First-principles data

formula  space group  system  functional  result
Cr2AlInSe6  Cm  spins ferromagnetic  sX-LDA  calculated energy gap 0.22 eV
NpS  Fm$\bar{3}$m  -  HSE06  net spin moment 2.03 Bohr magnetons per atom